| formula | case | theory | remark | minimum Mo–O bond length [Å] | longest Mo-O bond distance [Å] | minimum Mo–Cl bond length [Å] | longest Mo-Cl bond distance [Å] | shortest adsorbate–surface Mo–O distance [Å] | longest Mo–O bond length to the surface [Å] |
|---|---|---|---|---|---|---|---|---|---|
| Si(111), with one OH on each top Si atom | Mo atom (in Cl2MoO2; bonded to 2 O and 2 Cl, and to 2 O of the surface) of reacted MoO2Cl2 (split into Cl2MoO (on O) and O (on Si)), coverage 0.87 per nm² | r2SCAN+rVV10 | an idealized termination; other products may be lower | 1.67 | 2.30 | 2.32 | 2.43 | 2.16 | 2.39 |